First-principles data

Crystal & System & Method & Remark & Result \\
\hline
α-cristobalite SiO₂(101) with single silanols (one OH per surface Si) at 4.9 per nm² & reaction O-SiHMe(OEt)* + O3 → O-SiMe(OEt)(OOOH)* (oxidant's insertion; following O-H* + SiHMe(OEt)2 → O-SiHMe(OEt)* + EtOH; the grafted Si is bonded to one O of the surface), 1.63 nm² simulation cell & r2SCAN+rVV10 & - & Bader charge of the reacting Si atom at the transition state 3.05 e; Bader charge of the reacting H atom at the transition state -0.38 e \\
4H-SiC(0001):H, one H atom per outermost Si & reaction Si-H* + WF6 → Si-WF5* + HF (ligand exchange on a hydrogen-ended surface), computational cell spanning 0.98 nm^2 & r2SCAN+rVV10 & on the hexagonally stacked one of this polytype's two terraces; charges from the smooth valence density & Bader charge of the reacting Si atom at the transition state 1.96 e; Bader charge of the reacting H atom at the transition state 0.60 e; Bader charge of the reacting W atom at the transition state 3.02 e; Bader charge of the reacting F atom at the transition state -0.74 e \\